DFT results

- hydroxyl-terminated hexagonal La2O3(0001) with a surface OH density of 10.0 nm⁻², reaction O-H* + O-Zr(C5H5)(NMe2)2* → (O)2Zr(C5H5)(NMe2)* + HNMe2 (later ligand exchange; following O-H* + ZrCp(NMe2)3 → O-Zr(C5H5)(NMe2)2* + HNMe2; the grafted Zr is bonded to one O and one OH of the surface), slab model with a 1.20 nm² lateral cell: r2SCAN+rVV10 (remark: this method missed its lab check on barriers; may be largely strain; other bonds change too; the path ends above the lowest product, and the step's own rise may be far lower) ΔE‡_overall, largest rise from any state to a subsequent one, desorption step included 0.71 eV
- gas-phase dissociation CoCp(CO)(NCMe) → CoCp(NCMe) + CO, NCMe: acetonitrile: PBE0-D3(BJ)//ωB97X-D3(BJ) (remark: not checked against measurements; the double hybrid and the other functionals disagree; a ground state's spin is unsure) BDE at 0 K 0.98 eV
- rhombohedral LaAlO3 (space group R-3c), Li on Al's site, in the growth that favours it most, with chemical potentials relative to the elements of -2.47 eV for Li and -7.22 eV for Al: r2SCAN with HSE06 band edges + a polaron self-interaction correction (remark: not checked against measurements) energy of formation for net charge -1 with the electron chemical potential at the VBM 3.67 eV
- an O vacancy near the interface of amorphous ZrO2 on amorphous SiO2, 5.7 Å into the amorphous ZrO2 from interface 2, at a site bonded to 3 Zr: HSE06 (remark: one site in one model; this method missed its lab check) 91Zr isotropic hyperfine interaction at the main spin-bearing atom, charge state -2 12.0 MHz
- clean Al(111), C atom (in C5H5; bonded to H and 2 C, and to Al of the surface) of the adsorbed product of the step RuCp2 → Ru(C5H5)* + C5H5*, adsorbed at a surface density of 0.91 × 10¹⁴ per cm²: r2SCAN+rVV10 (remark: the product may have lower forms) d_C-H 1.08 Å, d(C–C) 1.43 Å, C–Al bond length to the surface 2.35 Å, height above the topmost non-hydrogen atom of the adsorbate-free surface 2.6 Å
- amorphous oxide with a metal composition of In:Ga:Zn = 2:3:1, Ga atom (with a share of the trapped electrons; neighbours O at 1.86, 1.90 and 1.91 Å; nearest metal In at 2.61 Å; 1.95 Å from the defect) at an O vacancy with one H 4.2 Å away (charge -1; as H on metal; the missing O was bonded to 2 In and 2 Ga; the metals nearest to the vacant site are In at 1.6 Å, Zn at 1.8 Å, Ga at 1.9 Å, Ga at 3.1 Å and Ga at 3.6 Å): HSE06 on r2SCAN geometries (remark: such values missed their lab check; a learned potential made the glass; it may ionize in a larger cell; metals trap two of the electrons, and in HSE06 such forms are almost never as stable as charge +1) NQCC C_Q for Ga-71 -14.5 MHz, EFG tensor asymmetry 0.54
- zinc-blende CdTe, F substituting for Te (FTe), overall spin moment 1 μB when the defect charge is 0, 0 μB when it is -1: HISS (remark: one charge is never the lowest (negative U); it has rearranged away from the named sites; one vibration describes it poorly; such values missed their lab check) SHR in charge state 0, from the geometry of charge state -1 120, effective mode energy in charge state 0, one-dimensional 0/-1 configuration coordinate 5 meV, SHR in charge state -1, from the geometry of charge state 0 60, effective mode energy in charge state -1, one-dimensional 0/-1 configuration coordinate 16 meV, emission bandwidth at 0 K for hole capture by a center of charge -1 0.16 eV
- SiC (space group P63mc), Nb on Si's site at the threading edge (a-type) dislocation, 4H polytype, Burgers vector 1/3⟨11-20⟩, line along [0001], glide plane (1-100), lowest core structure found, one defect per 10.1 Å of line: HSE06 on r2SCAN geometries (remark: the same calculation in r2SCAN missed its lab check in Si; may not be converged with the cell's size; a better reconstructed core would probably bind less) defect–dislocation interaction energy, attraction counted as positive, Fermi energy 0.97 eV above the valence band edge 3.31 eV, defect–dislocation interaction energy, attraction counted as positive, Fermi energy 1.89 eV above the valence band edge 4.17 eV
- wurtzite GaN (space group P63mc), P on N's site next to P on N's site, charge +1, spin 1/2, about Cs symmetry, nucleus: Ga with 2 N at 1.87 Å and 2 P at 2.23 Å, 2.23 Å from the atom with the most spin: r2SCAN on HSE06 geometries (remark: this charge is never the stable one; the isotropic part lacks core polarization; in a test radical the isotropic part was over 25% off the all-electron value) isotropic hf interaction constant a of ⁶⁹Ga -46.5 MHz, axial hyperfine coupling constant b of ⁶⁹Ga (with A∥ = a + 2b) 24.1 MHz
- amorphous In-Ga-Zn oxide (In:Ga:Zn = 2:1:1), O atom (bonded to 4 In; 4.00 Å from the defect) at an O vacancy holding one H (charge +1; as H on metal; the missing O was bonded to 1 In, 2 Ga and 1 Zn; nearest metals Ga at 1.8 Å, Zn at 1.8 Å, In at 2.2 Å, Ga at 2.9 Å and In at 3.7 Å): HSE06 on r2SCAN geometries (remark: such values missed their lab check; a learned potential made the glass) ¹⁷O quadrupole coupling constant (C_Q) -2.26 MHz
- cubic BN, interstitial N (N_i), overall spin moment 1 μB when the defect charge is 0, 0 μB when it is -1: HSE06 (remark: the carrier changes its orbital on the way; such barriers missed their lab check, and real ones can be far lower) classical electron-capture energy barrier from the crossing of the configuration-coordinate curves, initial charge 0 1.08 eV, Marcus electron-capture barrier, q = 0 1.11 eV, Marcus-theory energy barrier to hole capture, initial charge -1 2.48 eV
- bare tetragonal SrTiO3(001), SrO-ended, ordered monolayer of the alcohol C18H38O (R-OH → RO* + H*, R = octadecyl, H* on a surface anion), 3.3 molecules per nm², 1 per cell: rev-vdW-DF2 (remark: this kind of calculation missed its lab check) monolayer thickness (top atom of the uncoated surface to top atom of the molecules, excluding H) 14.9 Å
- CH4* on ScSi(010) (Sc/Si termination, cell with c < a < b): r2SCAN+rVV10//rev-vdW-DF2 (remark: the same calculation in rev-vdW-DF2 missed its lab check) E_ads (negative if bound) -0.29 eV
- CdTe (F-43m) with Br on 3.12% of the Te sites (4.5×10²⁰ cm⁻³), periodic array of neutral dopants, at the undoped r2SCAN+rVV10 lattice, no spin-orbit coupling: LAK on r2SCAN geometries (remark: the same calculation in HSE06 missed its lab check; the sampled k-points may miss some valleys) absorption-edge blueshift for the pristine host with as many added electrons and a uniform compensating background 1.075 eV, Drude effective mass of the pure host with as many conduction electrons on a homogeneous positive background 0.356 mₑ, unscreened free-carrier plasma energy of the undoped crystal with as many electrons and a uniform neutralising background 1.32 eV
- OH/H-terminated AlN(10-10) (one OH on each surface Al, one H on each surface N), band of the antisymmetric N-C stretch of CH3 bonded to N (3 modes per cell) at the reacting site after the step O-H* + Hf(NMe2)4 → O-Hf(NMe2)3* + HNMe2, computational cell 0.9 nm² in area: GGA-PBEsol (remark: not checked against measurements; the product may have lower forms; rough, from few k-points) integrated IR absorption intensity per cell, summed over both in-plane polarisations 180 km/mol
- bond scission in SiH2I* yielding SiH2* + I* on Si-terminated HfSi(210) (axes chosen so that b < c < a): RPBE//rev-vdW-DF2 energy barrier for the surface reaction from the adsorbed initial state 0.00 eV